Computed values

Compound; Symmetry; Case; Method; Remark; Result
titanium nitride bromide (TiNBr); R3̄m; -1% uniaxial strain parallel to [112̄0]; MACE-MPA-0+D3(BJ) (machine-learned potential); without LO-TO splitting; highest phonon wavenumber at q = 0 (without LO–TO splitting) 523 1/cm
PbMg₄S₃Se₂; C2/m; -; SOGGA; -; cell volume per atom 20.0 Å³/atom
NbPt; P2/m; lattice parameters set to NbCu values; PET-OMat-S (machine-learned potential); -; lowest ω_opt(Γ) (< 0 if imaginary) 102.7 1/cm
Cd₅In₂S₈; I4̄m2; -; GGA-PBEsol; -; electron band mass 0.14 m_0
ZrPdGe; P6̄m2; -; DFT-LDA; -; "DOS within ~0.2 eV of E_F 0.437 states/eV per atom; average band velocity magnitude at E_F 4.698 10⁵ m/s"
zirconium difluoride (ZrF₂); R3m; -; DFT-LDA; -; cell volume per atom 12.8 Å³/atom
GaAlB2N4; Pm; -; GGA-PBEsol; -; low-frequency dielectric constant 10.3
PdAg3; P63/mmc; -; PET-OMAD-S (machine-learned potential); -; cell volume per atom 16.1 Å³/atom
MgHg₂Zn₂Te₅; Imm2; -; GGA-PBEsol; without LO-TO splitting; highest phonon wavenumber at q = 0 (without LO–TO splitting) 277 1/cm
Cs2SnCl5I; I4mm; on the lattice of Cs2GeCl5I; GGA-PBEsol; -; low-frequency dielectric constant 7.7
cesium dibromoiodide (CsIBr₂); R3̄m; -; r²SCAN; -; m_h* (harmonic average over directions) 1.455 m_0
La₂CoSi; R3m; -; PET-OMat-S (machine-learned potential); -; "elastic modulus C11 61.56 GPa; elastic modulus C12 36.27 GPa; elastic modulus C13 2.07 GPa; elastic modulus C33 11.47 GPa; elastic modulus C44 -7.51 GPa"
Yb₂ScInO; P4/mmm; -; r²SCAN; -; formation enthalpy -1.62 eV atom⁻¹
LaGaSe2; Pmn21; -; HSE; -; formation enthalpy -1.55 eV atom⁻¹
Cu₆AlGa; P6̄m2; -; r²SCAN; -; "ρ 8.198 g/cm³; avg. NN distance r_NN 2.565 angstrom; length of lattice vector a 5.166 angstrom; unit cell dimension c 4.189 angstrom; average distance from the Al site to its 12 nearest neighbors 2.579 angstrom"
AgCu₂AsO₄; Pmn2₁; -; MACE-MPA-0 (machine-learned potential); -; formation enthalpy -0.79 eV atom⁻¹